## Fe₂Sr₂BaO₆(101) surface (I4/mmm, No. 139), 11.3-Å-thick slab
DFT (PBEsol) results
remark: not the ground state
work function: 3.3 eV

## SrCd2, (110) film, about 11 Å thick, with Mg for the outermost Cd
HSE12 results
work function: 3.0 eV

## Ti₃Sc(001) surface (Pmmn, No. 59), 20.9-Å-thick slab
DFT-LDA results
work function: 3.5 eV

## Au₂MgCa(110) surface (P4/mmm, No. 123), 9.7-Å-thick slab
DFT (r2SCAN) results
work function: 3.3 eV